DFT results

an O vacancy near the interface of amorphous ZrO2 on amorphous Al2O3, 0.9 Å into the amorphous Al2O3 from interface 1 / hybrid DFT (HSE06) (remark: one site in one model; a metastable level; includes a wider rearrangement of the stack; this method missed its lab check) / +1/0 CTL referenced to the VBM of amorphous ZrO$_2$ 3.66 eV
an O vacancy with added 2 H near the interface of amorphous ZrO2 on amorphous SiO2, 1.2 Å into the amorphous ZrO2 from interface 1 / hybrid DFT (HSE06) (remark: one site in one model; a metastable level; the passivant doesn't stay bonded at the defect; the defect moves or rebonds away from this site; a nearby site is lower; a lower state of another sort isn't counted; this method missed its lab check) / +4/+3 CTL referenced to the VBM of amorphous ZrO$_2$ 4.09 eV